Computed values

With r²SCAN, we obtain for substitutional N on the O site in ferroelectric orthorhombic HfO$_{2}$ (on the O site with 4 Hf neighbours at a mean 2.18 Å, net spin 1 μB at charge 0 and 0 μB at charge -1, in a metastable form at charge 0) (remark: such values missed their lab check) a PL FWHM (0 K, electron capture, initial charge 0) of 0.52 eV. Calculations on substitutional Sb solute on the B site at a coherent (111) twin boundary in BAs (F$\bar{4}$3m) (a rotation twin, charge 0, relative to its site in the bulk) with HSE06 on r²SCAN geometries (VASP) (remark: not checked against measurements) yield an E$_{site}$ (hexagonal stacking, 1.1 Å from the fault midplane toward the anion face) of -0.025 eV and a relative energy of the site with local cubic stacking 1.7 Å from the fault midplane on the cation-face side of -0.423 eV. With PBEsol on HSE06 geometries, we obtain for W at an interstitial site in GaN (gallium nitride) (charge +2, spin 1, about Cs symmetry, nucleus: Ga with 4 N at 1.93 to 2.00 Å, 4.54 Å from the atom with the most spin) a ⁶⁹Ga quadrupolar coupling constant C$_{Q}$ of 17.1 MHz and a N↑ − N↓ in the atom's Voronoi cell of 0.016 electrons. With r²SCAN, we obtain for layered hexagonal (held flat) AlN with Zn on 8.33% of the cation sites and Ge on 8.33% of the cation sites (stress-free, one quasi-random Al40Zn4Ge4N48 cell) (remark: not checked against measurements) a lattice parameter a of 3.299 angstrom and a unit-cell dimension along the c axis of 4.229 angstrom. With ωB97X-D3(BJ), we obtain for the product complex of the gas-phase ligand exchange Hf(CH3O)4 + AlCl3 → Hf(CH3O)3Cl + Al(CH3O)Cl2 (singlet) a Hf–O separation for the bond that undergoes scission in the reaction of 2.19 angstrom, a Mayer bond order of the Hf–O bond broken in the reaction of 0.45, an Al–Cl separation for the bond that undergoes scission in the reaction of 4.72 angstrom, a Mayer bond order of the Al–Cl bond broken in the reaction of 0.00, a Hf–Cl distance (bond formed in the reaction) of 2.40 angstrom and a Mayer bond order of the Hf–Cl bond formed in the reaction of 0.97. Calculations on I at an interstitial site in NiSi (nickel silicide) (Pnma) (most stable site, I takes a site of Si and pushes that atom out, I next to 5 Ni and 3 Si, one Si atom moved from its own site to a site of Ni, host Ni displaced off the lattice sites, I taken from HI with release of H2) with r²SCAN (remark: not checked against measurements; the lowest interstitial has a host atom off its site, which may take a high barrier to reach; the small cell strains the interstitial, raising its energy) yield a heat of solution without zero-point correction of 6.97 eV and an E$_{sol}$ (with ZPE) of 6.99 eV. With rev-vdW-DF2, we obtain for the band of the O-H stretch of weakly hydrogen-bonded OH bonded to three La (the lower in wavenumber of 2 such; one mode per cell) at the reacting site before the step O-H* + HfCl4 → O-HfCl3* + HCl on hydroxylated (0001) face of La$_{2}$O$_{3}$ in the hexagonal phase with an areal density of 10.0 OH per nm² (1.2 nm² cell) (remark: not checked against measurements; one of several forms of this termination) an infrared band strength per cell for out-of-plane polarisation of 6.1 km/mol. With r²SCAN, we obtain for an ordered substitutional alloy with C occupying 1/16 of the Si sites in Si (Fd$\bar{3}$m) (neutral Si15C cell of symmetry F-43m) (remark: good to about 1 Å³) a (V$_{alloy}$ − V$_{host}$) per C atom of -22.2 Å3.